Simulation summary

AlBiO3 in Cm, no. 8, wavelength: 1064
functional: at 1064 nm, r2SCAN carried to HSE06's gap by Miller's rule
highest phase-matchable effective SHG coefficient at 1064 nm: 6.80 pm/V
phase-matched figure of merit d_eff²/n³ at 1064 nm: 3.775 pm²/V²
powder SHG coefficient at 1064 nm: 6.56 pm/V
d_max at 1064 nm for E(2ω) ∥ E(ω): 9.72 pm/V

YbH3 in Fm-3m
functional: r2SCAN meta-GGA
largest atom-resolved magnetic moment: 0.50 Bohr magnetons
net magnetization: 0.00 T
magnitude of the spin polarization at the Fermi level: 0.0 %
ferromagnetic stabilization energy relative to the lowest competing magnetic order: -8 meV per magnetic atom

K2Rb5Te3 in I4/mmm, no. 139
functional: r2SCAN+rVV10
magnetic moment: 0.00 μB per atom

CoI4Rb2 in P2_1/m, no. 11
functional: r2SCAN+U
magnetic moment: 0.00 μB per atom

BMo2PTa2 in P-6, no. 174
functional: r2SCAN meta-GGA
calculated E_gap: 0.00 eV

F6KSb in R-3m, no. 166
functional: r2SCAN meta-GGA
magnetic moment: 0.00 μB per atom

BaRh2Zn in R-3m, no. 166, compare: structure
functional: RPBE against the same structure
RPBE energy relative to the lower-energy structure reported for its trial: 57 meV/atom

BeH2B2O5 in P1
functional: the Bethe-Salpeter equation (on r2SCAN's bands)
BSE-calculated electron–hole binding energy of the lowest-lying spin-singlet exciton: 0.904 eV
splitting between the lowest singlet and the lowest bright exciton: 0.000 meV
E(first non-dark singlet) − E(S1): 0.000 meV
total oscillator strength density of the lowest-lying bright exciton: 2.16 per nm³
lowest bright exciton oscillator strength for optimally polarised light: 6.5 per nm³
singlet–triplet energy gap ΔEST: 138.2 meV

AlEu2O6Si in P4/mmm, no. 123
functional: r2SCAN meta-GGA
theoretical density: 7.47 g cm⁻³
cohesive energy of the solid: 6.23 eV/atom
total density of states (TDOS) at EF: 0.875 per eV per atom

ZnFeO2 in Fdd2, start: HSE06
functional: G0W0 from HSE06
QP energy gap Eg from HSE06-based G0W0: 1.27 eV
minimum spin-conserving direct band gap (HSE06+G0W0): 1.48 eV
energy separation between spin-up and spin-down conduction band minima from one-shot GW on HSE06: 0.00 eV
splitting between majority- and minority-spin valence band edges in HSE06-based G0W0: 0.00 eV

rhombohedral CsGeI3
functional: DD-r2SCANH with spin-orbit coupling
difference between the lowest direct and fundamental band gaps (E_dir − Eg) in DD-r2SCANH: 0.00 eV

ILaO in P4/nmm, no. 129
functional: r2SCAN meta-GGA
enthalpy of formation: -3.08 eV/atom

F5OTeTl in Cm, no. 8
functional: r2SCAN+rVV10
theoretical density: 5.71 g cm⁻³
decomposition energy ΔEd (compound minus competing phases): 18 meV/atom
cohesive energy of the solid: 3.49 eV/atom

AsKO5Tc in C2/c, no. 15
functional: HSE06 hybrid DFT
magnetic moment: 0.00 μB per atom

Ba4O12Os2TiZn in R-3m, no. 166
functional: r2SCAN+U
theoretical density: 7.83 g cm⁻³
decomposition energy ΔEd (compound minus competing phases): -2 meV/atom

BaGaGeH in P3m1, no. 156
functional: HSE06 hybrid DFT
calculated smallest direct band-gap energy Eg,dir: 0.83 eV
theoretical density: 5.48 g cm⁻³
decomposition energy ΔEd (compound minus competing phases): -39 meV/atom